Simulation summary

We ran r²SCAN on O interstitial in amorphous In-Ga-Zn-O (In:Ga:Zn = 5:1:6) (charge -1, with O bonded to Ga at 1.93 Å, Zn at 2.00 Å, In at 2.30 Å) (remark: a learned potential made the glass; a lower form of another sort isn't counted) and found that its Bader charge q_Bader of that O is -1.09 e.

When interstitial O in amorphous Ga-Zn oxide (Ga:Zn = 1:2) (charge -1, with O bonded to Zn at 1.93 Å, Zn at 1.98 Å, Zn at 1.99 Å, Zn at 2.13 Å) is calculated with r²SCAN (remark: a learned potential made the glass), the Bader charge q_Bader of that O is -1.08 e.